Calculated properties

Calculations on monoclinic Cs3Ag(PO4)2 [C2/m, #12] with r²SCAN yield an effective mass of holes at 9° to the c-axis of 5.2 m_0, a hole effective mass along [010] of 5.2 m_0 and a hole effective mass at 9° from the a* axis of 30 m_0.
Calculations on rhombohedral Na4Zr3S8 [R-3m, #166] with r²SCAN yield an in-plane (ab) hole effective mass of 0.95 m_0.